Computed values

m-HfO2, magnesium on the hafnium site adjacent to niobium on the hafnium site, charge 0, spin 1/2, about C1 symmetry, nucleus: O with 1 Mg at 2.17 Å and 2 Hf at 2.17 to 2.23 Å, with the most spin by HSE06 hybrid DFT (remark: this charge is never the stable one) -> oxygen-17 hyperfine interaction tensor eigenvalue closest to zero 81.5 MHz, principal component of A(¹⁷O) with the second-largest magnitude 82.2 MHz, ¹⁷O A-tensor eigenvalue of largest magnitude -297 MHz, A_iso^core(¹⁷O) 107 MHz
Cl loss from SiBr2Cl* to give SiBr2* and Cl* on the Si-terminated (210) facet of HfSi (axis convention b < c < a) by harmonic transition-state theory on RPBE//rev-vdW-DF2 -> log10 k_fwd (s⁻¹) at 200 °C 11.0, log10 k_fwd (s⁻¹) at 300 °C 11.3, log10 k_fwd (s⁻¹) at 400 °C 11.5, log₁₀(k_−1/s⁻¹), reverse step, per site with θ = 1 for each reacting adsorbate, T = 300 °C 8.1
amorphous In-Zn mixed oxide with a molar In-to-Zn ratio of 1:3, Zn atom (bonded to 4 O; 3.52 Å from the defect) (the higher in coupling of 2 such) at interstitial H (charge -1; as a hydroxyl; nearest metals Zn at 2.2 Å, Zn at 2.4 Å, Zn at 2.5 Å, Zn at 2.5 Å and Zn at 2.6 Å) by HSE06 on r2SCAN geometries (remark: such values missed their lab check; a learned potential made the glass; it may ionize in a larger cell; metals trap two of the electrons, and in HSE06 such forms are almost never as stable as charge +1) -> ⁶⁷Zn NMR quadrupolar coupling parameter C_Q 15.6 MHz
(110) CuI, reaction Cu(CH3)* → Cu vacancy + Cu(CH3)(g) at a top Cu atom (originally bonded to 3 I), A = 1.52 nm² per surface cell by ωB97M-V//r2SCAN+rVV10 (remark: not checked against measurements; includes a rearrangement of the surface; the vacancy's form may be peculiar to r2SCAN+rVV10) -> energy to desorb the etch product 2.29 eV
H-precovered (17.6 atoms/nm²), Si-terminated C54-TiSi2(111) with adsorbed TiI4, lateral cell area: 1.36 nm² by rev-vdW-DF2 (remark: the surface itself rearranges; it may split as it lands; the layer has a lower arrangement that the search missed; the search may have missed a lower arrangement of the layer; may include a further rebuilding of the surface) -> longest Ti-I bond length in the adsorbate 2.58 Å
amorphous In-Ga oxide (In:Ga = 1:1), In atom (bonded to 6 O at 2.09 to 2.47 Å), defect-free, quenched sample 8 by r2SCAN with semicore states (remark: such values missed their lab check, which had only other elements; a learned potential made the glass) -> ¹¹⁵In nuclear quadrupole coupling constant (C_Q) 333 MHz
MoSi2 [I4/mmm, tetragonal], substrate-free layer, 2.27 nm thick, parallel to the (110) plane, 10-monolayer film, J ∥ [1-10], 300 K by PBEsol + non-self-consistent spin-orbit coupling on rescaled r2SCAN geometries (remark: not checked against measurements) -> width-normalised Sharvin conductance G_Sh/W 8.28 G₀/nm, ballistic conductance normalised to cross-sectional area 0.284 ×10¹⁵ S/m², ballistic conductance per unit area normalised by its bulk value 2.35, CRTA conductivity divided by the bulk value at identical τ 1.38
Si at the bcc Ta Σ5 (310)[001] symmetric tilt GB, 1.04 nm² per solute atom by RPBE (remark: the same calculation in r2SCAN missed its lab check) -> minimum segregation energy over all sites, relative to a substitutional site in bulk Ta (negative if bound) -1.17 eV
an extra Rh atom in amorphous Si4O5N2, Fermi level at mid-gap by r2SCAN+rVV10 on r2SCAN geometries (remark: not checked against measurements; a learned potential made the glass; no lower charge was tried) -> equilibrium charge state 0.00 e
BaSnO3 [Pm-3m], cubic perovskite structure, in tension along [111], other stresses relaxed by DFT (PBEsol) (remark: past the first instability in r2SCAN) -> σ_true (tension, ε = 27.5%) 33.8 GPa, σ_true (tension, ε = 30%) 34.8 GPa, σ_true (tension, ε = 32.5%) 35.2 GPa, σ_true (tension, ε = 35%) 34.8 GPa, σ_true (tension, ε = 37.5%) 34.0 GPa
HfZrO4 [Pc, monoclinic], magnesium on the hafnium site adjacent to nitrogen on the oxygen site, spin-1/2 center of approximate C1 symmetry in the +2 charge state, on the O site bonded to 2 Hf and 1 Zr (mean bond length 2.11 Å), polar o-phase, Hf and Zr ordered on alternate (001) planes by PBEsol on HSE06 geometries -> total spin-up minus spin-down population of the Hf atoms 0.01 electrons, total spin-up minus spin-down population of the Mg atoms 0.01 electrons, total spin-up minus spin-down population of the N atoms 0.53 electrons, total spin-up minus spin-down population of the O atoms 0.42 electrons, total spin-up minus spin-down population of the Zr atoms 0.03 electrons
hcp Ru (11-23)[1-100] symmetric tilt grain boundary containing F, 0.83 nm² per solute atom by r2SCAN meta-GGA (remark: only its sign was checked against measurements; the host has moments that may be an artifact) -> Rice-Wang change in work of separation per solute atom, solute at its most stable site on either fracture surface (negative if embrittling) -3.54 eV, change in work of separation per unit area (solute at its most stable site on either fracture surface) -0.69 J m-2
amorphous InGaZnO4 (cooled at 3 K/ps), O atom (bonded to 3 Ga; 2.52 Å from the defect) at an O vacancy with one H 4.4 Å away (charge +1; as H on metal; the missing O was bonded to 2 Ga and 1 Zn; the metals nearest to the vacant site are Ga at 1.8 Å, Ga at 2.0 Å, Zn at 2.7 Å, Zn at 2.9 Å and Zn at 3.2 Å) by r2SCAN meta-GGA (remark: not checked against measurements; a learned potential made the glass; without the cell's charged background, about 0.2 eV higher per unit of positive charge; with the core hole its sign may differ) -> O 1s BE shift (initial state only) vs. mean O BE of the defect-free film 0.26 eV, initial-state oxygen 1s core-electron binding energy minus that of the same atom without the defect -0.09 eV
surface step H2* → 2 H* over the Si-terminated (112) facet of the tetragonal polymorph of WSi2 carrying 9.6 Cl per nm², lateral cell area: 1.24 nm² by RPBE//rev-vdW-DF2 (remark: not checked against measurements; a stray imaginary mode, so a lower structure may lie near; the surface itself rearranges; the layer rearranges into a lower form than its reference; the search may have missed a lower arrangement of the layer; may include a further rebuilding of the surface) -> reaction energy with each species adsorbed separately 0.07 eV
amorphous SiC:H dielectric whose H atomic fraction is 42% (represented by Si40C44H60), reaction Si-C + HCl → Si-Cl + H-C of one molecule with one Si-C bond, one 1.9 Å bond, chosen for its low-lying saddle point, between the attacked Si (bonded to 4 C) and the leaving C (bonded to 4 Si, at 84°, 104° and 136° to the bond) by PBE0-D3(BJ) on r2SCAN+rVV10 geometries (remark: the glass is a bond-switching model; the highest of 2 saddles) -> theoretical E_LUMO − E_HOMO at Γ for the TS cell 3.94 eV
gaseous Ga(EtCp), name: (ethylcyclopentadienyl)gallium by G0W0@ωB97X-D3(BJ)//ωB97X-D3(BJ) (remark: not checked against measurements) -> ionization energy of occupied level 14, counted from the highest, degenerate levels grouped 20.3 eV, ionization energy of occupied level 15, counted from the highest, degenerate levels grouped 22.2 eV, ionization energy of occupied level 16, counted from the highest, degenerate levels grouped 22.3 eV, ionization energy of occupied level 17, counted from the highest, degenerate levels grouped 24.8 eV, ionization energy of occupied level 18, counted from the highest, degenerate levels grouped 25.1 eV, ionization energy of occupied level 19, counted from the highest, degenerate levels grouped 26.9 eV
In-Ga-Zn oxide (amorphous, 1:3:6 metal atomic ratio), O atom (bonded to 1 In, 2 Ga and 1 Zn at 1.84 to 2.19 Å), pristine, quenched model 6 by LAK on r2SCAN geometries (remark: such values missed their lab check; a learned potential made the glass) -> NQCC C_Q for ¹⁷O 2.64 MHz
rutile TiO2 with 1 Sc for Ti and 1 P for Ti in 16 formula units, lowest arrangement found, stress-free, space group Cm, the ideal rutile cell's axes a ≤ b by DFT (PBEsol) (remark: not checked against measurements) -> a-axis lattice constant 4.573 Å, lattice constant b 4.573 Å, lattice parameter c 2.939 Å, formula-unit volume 30.73 Å³
product complex of the gas-phase ligand exchange RuF5 + SiH3N(CH3)2 → Ru(N(CH3)2)F4 + SiH3F, quartet state by PBE0-D3(BJ)//ωB97X-D3(BJ) (remark: not checked against measurements) -> H − H(separated reactants) at 298 K -228.3 kJ mol⁻¹
cleavage of the Si–O bond by aqueous HF2⁻ in the Si(OSiH3)(OH)2-OSiH3 cluster model of SiO2, no additional explicit H2O molecules, 1 mol/L etchant, associative route by ωB97M-V/SMD//B3LYP-D4 (remark: this method missed its lab check; with so few waters the barrier may be far off) -> gas-phase ΔE_el part of the activation Gibbs energy at 25 °C 27.2 kJ mol⁻¹, implicit-solvent correction to the activation free energy at 25 °C -3.7 kJ mol⁻¹, zero-point vibrational energy (ZPVE) contribution to the Gibbs energy of activation at 25 °C 5.2 kJ mol⁻¹, ΔH‡_thermal (25 °C, excl. ZPE) -3.9 kJ mol⁻¹, entropic barrier −TΔS‡ at 25 °C 11.9 kJ mol⁻¹
rutile TiO2 supercell (8 formula units) containing 1 oxygen vacancy and 2 Ga substituting for Ti, most stable configuration found, (110)-oriented film pseudomorphic on SnO2, P1 symmetry by DFT-LDA (remark: not checked against measurements; for one orientation of the dopants; the film keeps a shear from its dopants' order) -> strain applied to the film plane via the basal-plane lattice parameter (tension positive) 3.85 %, c-parameter misfit strain imposed on the film plane (+ tensile, − compressive) 8.36 %
In-Ga-Zn oxide (amorphous, 3:1:1 metal atomic ratio), Zn atom (bonded to 4 O; to 3 O without the defect; 3.65 Å from the defect) at an O vacancy (charge +2; the missing O was bonded to 3 In and 1 Zn; nearest metals In at 2.5 Å, In at 2.6 Å, Zn at 2.7 Å, In at 2.9 Å and In at 3.4 Å) by r2SCAN meta-GGA (remark: not checked against measurements; a learned potential made the glass; without the cell's charged background, about 0.2 eV higher per unit of positive charge; with the core hole its sign may differ) -> Zn 1s BE shift (initial state only) vs. mean Zn BE of the defect-free film 0.39 eV, initial-state zinc 1s core-electron binding energy minus that of the same atom without the defect -0.56 eV
bare tetragonal SrTiO3(001), SrO-ended, ordered monolayer of the amine C10H6F17N (R-NH2 → RNH2*, R = 1H,1H,2H,2H-perfluorodecyl), molecular coverage 1.65 nm⁻², 1 per periodic cell by optB88-vdW on rev-vdW-DF2 geometries (remark: not checked against measurements) -> per-molecule reaction energy ΔE_r (from the uncoated surface and gaseous reactant, ΔE_r < 0 favorable) -1.95 eV
Si3N4, primary N recoil, β-Si3N4-type, C3-axis site, 3 Si neighbours, 182-atom cell, 0 K, knock-on aimed about 3° off one bond, toward its partner, 3° from the nearest bonded-neighbour direction, 87° to the c axis, miss distance 0.1 Å to the Si atom 1.7 Å ahead, single run at 51.4 eV recoil energy by r2SCAN molecular dynamics -> PKA displacement magnitude Δr(t = 293.02 fs) 2.55 Å, PKA displacement magnitude Δr(t = 439.25 fs) 1.20 Å
wurtzite AlN [P63mc], Na on Al's site, charge +2, spin 1, about C3v symmetry, nucleus: Al with 4 N at 1.89 Å, 6.08 Å from the atom with the most spin by HSE06 hybrid DFT (remark: the ground state is unsure; may be spin-contaminated) -> ²⁷Al C_Q 0.59 MHz, Voronoi spin population of the atom 0.004 electrons, local s-channel spin population (PAW-sphere projection) -0.001 electrons, spin-up minus spin-down p occupation in the atom's PAW sphere 0.002 electrons, d-orbital spin population in the atom's PAW sphere 0.001 electrons
reaction chd* → cyclo[CH2CHCHCHCHCH]* + H* on Rh(111) precovered with 1.9 (EtCp) per nm², 1.57 nm² cell, chd: 1,3-cyclohexadiene by r2SCAN+rVV10//rev-vdW-DF2 (remark: the same calculation in rev-vdW-DF2 missed its lab check on clean surfaces' barriers; the slab's lower magnetic state isn't used) -> activation barrier relative to the adsorbed reactant 0.30 eV
Ge(100)-(2×1), with one H on each dimer atom, band of the wag of CH2 bonded to C and N (mixed with the umbrella of CH3 bonded to C; one mode per cell) at the reacting site after the step Ge-H* + Hf(NEtMe)4 → Ge-NEtMe* + HfH(NEtMe)3, 1.3 nm² cell by DFT (PBEsol) (remark: the product may have lower forms) -> harmonic vibrational frequency 1312 cm^-1
cubic diamond (C), aluminum-vacancy complex, charge 0, spin 1/2, about Cs symmetry, nucleus: C with 4 C at 1.53 to 1.54 Å, 2.45 Å from the atom with the most spin, mean of 4 alike by HSE06 hybrid DFT -> ¹³C isotropic hyperfine parameter a_iso 13.6 MHz, dipolar part of the ¹³C hyperfine interaction, (A∥ − A_iso)/2 3.30 MHz, Voronoi spin population of the atom 0.023 electrons, local s-channel spin population (PAW-sphere projection) 0.002 electrons, spin-up minus spin-down p occupation in the atom's PAW sphere 0.017 electrons
α-quartz SiO2 [P3_221, trigonal], rhenium on the silicon site, charge +2, spin 1/2, about C2 symmetry, nucleus: O with 1 Si at 1.73 Å and 1 Re at 1.77 Å, 1.77 Å from the atom with the most spin, mean of 2 alike by r2SCAN on HSE06 geometries (remark: in a test radical the isotropic part was over 25% off the all-electron value) -> isotropic hyperfine interaction with the oxygen-17 nucleus -12.5 MHz, A_dip(¹⁷O) (A∥ = A_iso + 2A_dip) -18.2 MHz
4H-SiC [P6_3mc, hexagonal], scandium on the silicon site adjacent to oxygen in an interstitial position, 4H polytype, charge state 0, point group Cs by HSE06 at r2SCAN's lattice -> O–C bond length at the defect 1.355 Å
1L-Al2O3 (α-In2Se3 type), in a form that is polar, but stacked as AbBaC, on the polar form's lattice by DFT (PBEsol) (remark: not checked against measurements) -> ΔE_tot w.r.t. the polar polymorph 7.06 meV per 5-atom cell
amorphous In-Ga mixed oxide with a molar In-to-Ga ratio of 1:2, O atom (neighbours Ga at 1.80 Å (which has 4 O), In at 2.10 Å (5 O), In at 2.31 Å (6 O)), defect-free quenched configuration #8, spectral broadening 1 eV, measured ZnO peak used as the energy calibration standard by r2SCAN with a full core hole (remark: such values missed their lab check; a learned potential made the glass) -> photon energy at which the O K-edge absorption cross section first reaches 0.25 Mb 531.87 eV, spectral centroid E_c of the oxygen K-edge absorption in the range 528 to 548 eV 538.34 eV, O K-edge NEXAFS peak position (1st of 3) 533.5 eV, O K-edge absorption peak energy (2nd of 3 peaks) 537.3 eV, hν at O K-edge XAS peak 3 of 3 543.0 eV